Relaxed structures from a DFT study of the aqueous cleavage of the Si-Si bond of SiH3-SiH3 (a cluster model of silicon) by HF; 2 further explicit waters

They can include metastable forms and fragments. Learned potentials proposed many of the starting structures.

The reactants' complex (1 F, 11 H, 2 O and 2 Si atoms, singlet), relaxed in B3LYP-D4 in a continuum of water:
16
pbc="F F F"
Si -0.786 -1.963 0.588
Si 1.526 -1.593 0.405
F -0.384 3.439 -2.701
O 0.016 1.387 -1.421
O -0.47 1.811 1.207
H -1.103 -3.383 0.276
H -1.251 -1.67 1.969
H -1.534 -1.097 -0.359
H 1.888 -0.251 0.93
H 2.268 -2.618 1.187
H 1.957 -1.683 -1.015
H -0.235 2.601 -2.178
H -0.556 0.663 -1.72
H -0.187 1.507 -0.456
H -1.33 1.49 1.52
H 0.18 1.358 1.768

The products' complex (1 F, 11 H, 2 O and 2 Si atoms, singlet), relaxed in B3LYP-D4 in a continuum of water:
16
pbc="F F F"
Si -0.549 1.239 -1.406
Si -1.763 -1.446 1.471
F -2.191 1.591 -1.385
O 1.693 0.836 -1.433
O 2.466 -0.265 0.926
H -0.209 1.753 -2.746
H -0.615 -0.227 -1.247
H -0.117 2.02 -0.232
H -0.3 -1.696 1.428
H -2.405 -2.056 0.282
H -2.013 0.015 1.48
H 2.633 0.424 1.589
H 2 0.418 -0.585
H 1.729 -0.781 1.291
H 1.967 0.226 -2.136
H -2.326 -2.052 2.704

An intermediate (1 F, 11 H, 2 O and 2 Si atoms, singlet), relaxed in B3LYP-D4 in a continuum of water:
16
pbc="F F F"
Si -1.744 -0.802 -0.068
Si 0.154 -1.581 1.34
F -3.079 -0.242 -1.105
O 1.773 1.656 0.273
O 0.573 1.522 -1.832
H -2.473 -2.08 0.191
H -0.813 -0.695 -1.247
H -1.931 0.377 0.83
H 1.289 -0.587 1.521
H 0.912 -2.8 0.883
H -0.167 -1.903 2.776
H 1.211 1.603 -0.724
H 2.733 1.683 0.106
H -0.014 0.737 -1.78
H 1.597 0.823 0.775
H -0.018 2.289 -1.939
